Calculated properties

Crystal & Symmetry & Functional & Remark & ΔH$_f$ [eV atom⁻¹] \\
\hline
cubic Y$_2$Pt$_6$B & Fm$\bar{3}$m & GGA-PBEsol & - & -0.98 \\
LaBi2 & Pnma & GGA-PBEsol & - & -0.77 \\
tetragonal CaSbS$_2$F & P4/nmm & rev-vdW-DF2 & - & -1.89 \\
hexagonal La$_5$Ga$_3$ & P6$_3$/mcm & r2SCAN+rVV10 & doubtful: it includes the strain energy of another functional's geometry & -0.50 \\